* amorphous InGaZnO_x (In/Ga/Zn molar ratio 3/1/1), H atom (neighbours Ga at 1.67 Å (which has 4 O), In at 2.03 Å (5 O); nearest O at 2.50 and 2.64 Å) at an O vacancy holding two H (charge +2; as one H on metal and a hydroxyl; the missing O was bonded to 3 In and 1 Ga; nearest metals Ga at 1.7 Å, In at 2.3 Å, In at 2.6 Å, In at 2.9 Å and In at 3.3 Å): DFT (r2SCAN) (remark: such values missed their lab check, which had only other elements; a learned potential made the glass) quadrupole coupling C_Q of ²H 0.058 MHz, field-gradient asymmetry η 0.29
* amorphous SiO2 of low density, one Cl2 molecule, at one cell's lowest site, centred 3.13 Å from the nearest atom of the undisturbed glass, closest contact Cl to O 3.14 Å, at rest: r2SCAN+rVV10 (remark: the glass is a bond-switching model) Bader charge of the molecule 0.01 e, bond length in the molecule 1.986 Å, largest displacement of an atom of the glass 0.04 Å, strain energy of the glass 0.01 eV
* clean tungsten (110) surface, reaction HfCl4 → HfCl3* + Cl* at a full inhibitor layer of butyl(dimethylamino)dimethylsilane (bound by SiMe2(nBu)(NMe2) → SiC8H20N* + ½ H2; 2.0 per nm²), less one molecule per cell,, 1.48 nm² supercell: r2SCAN+rVV10 (remark: not checked against measurements; the top may be a constrained point on the way into the layer) transition-state energy (relative to the separated reactants) -0.55 eV, shift of the transition-state energy by the inhibitor (inhibited less uninhibited surface, each at its best site) 2.47 eV
* O2 adsorbate on NbSi2(10-12), Si-terminated: detailed balance with unit sticking on r2SCAN+rVV10//rev-vdW-DF2 (remark: the same calculation in rev-vdW-DF2 missed its lab check on binding energies; some starts fell apart, so it may be short-lived) log10 of the desorption rate constant in s⁻¹ (200 °C) -11.2, log10 of the desorption rate constant in s⁻¹ (300 °C) -6.4, log10 of the desorption rate constant in s⁻¹ (400 °C) -3.1
* N-terminated rock-salt TaN(111) / MnP-type NiSi(010) junction, listed bottom to top, common cell with 10:3 surface unit cells, peak strain 1.7%, successive crystals' close-packed directions rotated 7°: PBEsol + spin-orbit coupling + Landauer transport (remark: the same calculation in r2SCAN missed its lab check on sharp joins of pure metals; an idealized interface; may not be converged) specific resistance 3.01 fΩ m², mean electron reflection probability (incident from the lower TaN) 84.9 %, mean electron reflection probability (incident from the upper NiSi) 57.3 %, Landauer conductance per area 0.2364 ×10¹⁵ S/m²
* hydroxylated α-Al2O3(0001), with 15.3 bridging OH per nm², O atom (in a molecule with no bond to the surface; bonded to C; accepting 3 H bonds from O) of intact adsorbed hexafluoroacetylacetone (enol), coverage 0.73 per nm²: r2SCAN ΔSCF on r2SCAN+rVV10 geometries (remark: its lab check passed, but had no case like this; at best metastable, as a reacted form is lower; less sure, as electrons probably drifted into a level that the hole pulls down; a charge-transfer final state, so the main line may lie higher) core-level O 1s binding energy (from the vacuum level of the adsorbate-free surface, calibrated to one measured line) 537.40 eV, core-level O 1s binding-energy shift (relative to the substrate's own line) 3.16 eV, final-state (screening) part of the O 1s shift (relative to the substrate's own line) -0.24 eV
* unsupported (101) nanosheet comprising 7 cationic layers of m-Hf0.5Zr0.5O2 (P21/c), Hf and Zr ordered on alternating planes, unpassivated: r2SCAN+rVV10 (remark: not checked against measurements) surface stress along the cell's 5.21 Å edge (positive if tensile) 1.72 N/m, surface stress perpendicular to the cell's 5.21 Å edge (positive if tensile) -0.11 N/m, magnitude of the shear surface stress along the cell's 5.21 Å edge 1.22 N/m
* tetragonal (P42/nmc) HfO2 with Ce on 12.5% of the cation sites, with the dopants filling adjacent cation planes in turn, normal to the polar phase's b axis, stress-free, Hf28Ce4O64 cell: HSE06 on r2SCAN+rVV10 geometries (remark: not checked against measurements) highest filled level relative to the polar Pca21 phase's (aligned at the anions) -0.18 eV, lowest empty level relative to the polar Pca21 phase's (aligned at the anions) 0.00 eV